Computed values

Compound; Space group; System; Theory; Result; lab value
RuMo2Nb3; P4/mmm, #123; -; PBEsol; "DOS within ~0.2 eV of EF 0.725 states/eV per atom; Hill-averaged shear modulus GH 81.19 GPa; polycrystalline Young's modulus (Hill) 218.9 GPa; C11 399.1 GPa; C12 170.2 GPa; C13 152.9 GPa"; -
CoPt3; Pm-3m; +3% biaxial strain in the (001) plane; LDA; "DOS within ~0.2 eV of EF 1.545 states/eV per atom; ⟨vF⟩ 2.852 10⁵ m/s; spin polarization ratio near the Fermi energy -45.09 %; largest single-site spin moment (m_max) 2.023 Bohr magnetons"; unstrained CoPt3 (Cu3Au type, Pm-3m): ordered moment 1.64 μB (for Co, atomically ordered)